LAK with a full core hole on r2SCAN geometries gives an O atom (neighbours Ga at 1.86 Å (which has 4 O), Zn at 1.94 Å (4 O), In at 2.09 Å (5 O)) in amorphous InGaZnO4 (cooled at 3 K/ps) (defect-free, quenched sample 1, 1 eV broadening, energy scale calibrated to ZnO's measured peak) (remark: such values missed their lab check; a learned potential made the glass) an O K-edge absorption onset at a cross section of 0.25 Mb of 531.81 eV, a normalized first moment of the O K-edge XAS spectrum over 528–548 eV of 538.48 eV, an O K-edge NEXAFS peak position (1st of 3) of 533.4 eV, an O K-edge photoabsorption peak location (no. 2 of 3) of 537.5 eV and a photon energy at the 3rd of 3 O K-edge absorption maxima of 543.4 eV.